Simulation summary

Within AM05, TaAlCo2Cu2 (Imm2, orthorhombic) (remark: doubtful: it includes the strain energy of another functional's geometry) is found to have a formation energy from the elements of -0.12 eV/atom.

P substituting for Se (site 4 of 4) in SnGe3Se8 (C2) (1 in 24) was studied in HSE06, where its calculated HOMO-LUMO energy gap ΔEHL equals 1.427 eV, its total magnetization of the cell equals 1 μ_B and its largest on-site spin moment equals 0.476 μ_B.

Within LDA+U, an InMnF3(100) slab (C2/m, monoclinic) (21.6 Å film) (remark: not the ground state) is found to have a largest on-site spin moment of 4.689 μ_B.

A Pb substitutional on Ag (4-fold site) in Ag6GeSO8 (I4_1/amd, tetragonal) (1 in 12) was studied in r2SCAN+rVV10, where its calculated largest spacing between adjacent energy levels near the Fermi level equals 0.250 eV and its calculated HOMO-LUMO energy gap ΔEHL equals 0.000 eV.